Calculated properties

Within r²SCAN, MoCoGa [F-43m] is found to have a unit cell dimension a of 5.581 Å, a ρ of 8.581 g/cm^3, an average distance from each atom to its closest neighbor of 2.417 Å and a shortest interatomic distance of 2.417 Å.

Within r2SCAN+rVV10, a neutral N vacancy (site 2 of 3) in AlB3N3As [Pm] (32-atom cell) is found to have a DOS near E_F (about ±0.4 eV) of 0.091 states/eV per atom.

The neutral point defect V_Cu in ScCu6O8 [Fm-3m] (30-atom supercell, elemental reference states) was studied in DFT-LDA (remark: doubtful: it includes the strain energy of another functional's geometry), where its ΔE_f equals 2.3 eV.

The point defect Si_Al in Nb4AlC2P [P-6m2] (sublattice concentration 1/4) was studied in DFT-LDA, where its DOS near E_F (about ±0.4 eV) equals 0.389 states/eV per atom.

Within GGA-PBEsol, the (010) surface of Sc2MnNiO6 [P21/c] (10.7 Å film) (remark: not the ground state) is found to have a maximum spin magnetic moment on a single atom of 2.555 μ_B.

TiNb2Mo [F-43m] was studied in HSE, where its DOS near E_F (about ±0.2 eV) equals 1.203 states/eV per atom and its mean Fermi velocity ⟨v_F⟩ equals 5.465 10⁵ m/s.

Within MACE-MPA-0 (machine-learned potential), the Mg2PtSn(110) surface [P4/mmm] (film thickness 8.9 Å) is found to have a surface energy γ of 0.7 J/m^2.

Within HSE, the neutral point defect V_Zn in Mg2CdZn2O5 [C2] (30 atoms per supercell) is found to have a theoretical maximum gap around the Fermi energy of 2.064 eV, a theoretical occupied-unoccupied gap of 0.134 eV, a net spin magnetic moment per cell of 2 μ_B and a maximum spin magnetic moment on a single atom of 0.572 μ_B.

Within HSE, Pd2Sn4Sb [R-3m] (remark: doubtful: it includes the strain energy of another functional's geometry) is found to have an enthalpy of formation of -0.3 eV/atom.

Within GGA-PBEsol, MgCdZn2Te4 [R3m] is found to have a directionally averaged hole effective mass (harmonic mean) of 0.232 m0, a Voigt–Reuss–Hill shear modulus of 16.95 GPa, a Hill-averaged Young's modulus of 44.98 GPa, a C11 of 68.87 GPa and a C12 of 30.69 GPa.

the FeRh5Pt4(110) surface [P4/mmm] (film thickness 7.7 Å) was studied in GGA-PBEsol (remark: not the ground state), where its surface energy γ equals 2.5 J/m^2.

Within r2SCANh, silver(I) dichromate [C2/m] is found to have a theoretical maximum gap around the Fermi energy of 1.953 eV and a theoretical occupied-unoccupied gap of 1.953 eV.